DFT results

r2SCAN run on CuPt2B (space group R3m, no. 160) finished: density = 15.14 g/cm³, energy above competing phases = 110 meV/atom, states at Fermi level = 0.48 per eV per atom